Simulation summary

## Ga3-coordinated Se that takes the place of an N dangling-bond atom near the interface of Si₃N₄ deposited on polar-face GaN, interface 2 (Si₃N₄ on N-polar GaN(0001̄)), 1.1 Å into the GaN
DFT-HSE06 results
remark: one site in one model; this method missed its lab check
14N isotropic hyperfine interaction at the main spin-bearing atom, charge state +1: 27.9 MHz